Calculated properties

We ran DFT (LDA) on a freestanding sheet of GeSb2Se2Te2 (uniaxially strained in-plane by -1%, normal to a shortest lattice vector) and found that its energy relative to the unstrained cell is 0.597 meV/atom and its uniaxial stress, positive in tension is -0.945 N/m. We ran DFT (PBEsol) on a freestanding sheet of VS2 (remark: without LO-TO splitting) and found that its highest zone-center phonon is 431 cm⁻¹. We ran DFT (PBEsol) on InGaN2 (P4/mmm, no. 123) and found that its shear modulus (Hill average) is 114.5 GPa, its Young's modulus (Hill average) is 286.9 GPa, its elastic constant C11 is 366.8 GPa, its elastic constant C12 is 69.91 GPa, its elastic constant C13 is 140.7 GPa and its elastic constant C33 is 303.6 GPa. We ran DFT (PBEsol) on SnGe3 (R3m) (+0.5% biaxial strain in the (0001) plane) and found that its density of states within about 0.2 eV of the Fermi level is 0.071 states/eV per atom, its energy relative to the unstrained cell is 0.429 meV/atom and its mean in-plane stress, positive in tension is 0.648 GPa. We ran DFT (r2SCAN) on AgInTe2 (I-42d) and found that its calculated band gap is 0.42 eV. Measurements on it find a band gap of 1.0 eV (approximate). We ran DFT (PBE) on Ruddlesden-Popper Sr2SnO4 (I4/mmm, no. 139) (under biaxial strain of +1.5% in the (001) plane) and found that its energy relative to the unstrained cell is 3.865 meV/atom and its mean in-plane stress, positive in tension is 2.741 GPa. When rosiaite-type SrSb2O6 (under biaxial strain of +3% in the (0001) plane) is calculated with DFT (PBE), the static dielectric constant is 10.3. When Mo10Ge3Si3 (Fmm2, no. 42) (uniaxially strained by -1.2% along [100]) is calculated with SCAN, the calculated band gap is 0.00 eV. We ran PBE+D3(BJ) on Ca6Sb3Br2Cl (P31m) and found that its volume is 34.3 Å³ per atom. When IrPtS2Te2 (Cm, no. 8) (under biaxial strain of +1.5% in the (001) plane) is calculated with PBE+D3(BJ), the longest distance from Te to its first shell of neighbours is 2.639 Å and the strain normal to the (001) plane is -1.375 %. When Si2CGe (P-6m2, no. 187) (at p = 3 GPa) is calculated with DFT (LDA), the volume is 17.4 Å³ per atom. When Mg4Cu4S5Se3 (R3m, no. 160) is calculated with DFT (PBE), the density of states within about 0.4 eV of the Fermi level is 0.547 states/eV per atom. When Ba2YCu3O8 (P4/mmm, no. 123) is calculated with DFT (PBEsol), the density of states within about 0.4 eV of the Fermi level is 0.519 states/eV per atom. We ran PBE+D3(BJ) on Sr2NCl (R-3m) (+2% biaxial strain in the (0001) plane) and found that its calculated smallest direct gap is 1.858 eV. When AgC12 (P6/mmm) is calculated with DFT (LDA), the formation energy is 0.22 eV per atom. When Ru4GeSi3 (R3) (+4.5% biaxial strain in the (11-20) plane, other dimensions held) is calculated with DFT (PBE), the energy relative to the unstrained cell is 68.76 meV/atom and the mean in-plane stress, positive in tension is 16.13 GPa. When Sr2ZrSnO6 (Amm2) is calculated with MACE-MPA-0 (machine-learned potential), the shear modulus (Hill average) is 53.04 GPa, the Young's modulus (Hill average) is 140.6 GPa, the Poisson's ratio (Hill average) is 0.326, the longitudinal speed of sound in a polycrystal is 6.066 km/s, the transverse speed of sound in a polycrystal is 3.086 km/s and the elastic Debye temperature is 423.7 K. We ran DFT (PBEsol) on InGaAl2N4 (P3m1, no. 156) (under biaxial strain of -1% in the (11-20) plane) and found that its lattice constant a is 3.204 Å, its lattice constant c is 20.92 Å, its density is 5.213 g/cm³, its mean distance to the nearest neighbour is 1.918 Å, its shortest distance from In to its first shell of neighbours is 2.060 Å and its longest distance from In to its first shell of neighbours is 2.162 Å. We ran MACE-MPA-0 (machine-learned potential) on RhAl2 (P4/mmm, no. 123) and found that its volume is 16.8 Å³ per atom. We ran r2SCAN+D4 on BiSb3Se3Te3 (R3m, no. 160) (under biaxial strain of +0.8% in the (001) plane) and found that its calculated smallest direct gap is 0.151 eV. We ran PBE+U on Cs2Cr4O7 (Cm, no. 8) and found that its lattice constant a is 5.341 Å, its lattice constant b is 9.616 Å, its lattice constant c is 7.112 Å and its β of the conventional cell is 91.70 °. When Sr2HfTiO6 (P4/mmm, no. 123) is calculated with DFT (PBEsol) (remark: doubtful), the electron effective mass is 0.65 electron masses. We ran DFT (r2SCAN) on InGaAlP3 (Cm, no. 8) (uniaxially strained by -3% along [010]) and found that its volume is 21.6 Å³ per atom. We ran DFT (PBE) on WZr2TiSi4 (Pm, no. 6) (same cell size and shape as HfZr2TiSi4) and found that its mean distance to the nearest neighbour is 2.575 Å and its mean distance from the W site to its 7 nearest neighbours is 2.684 Å.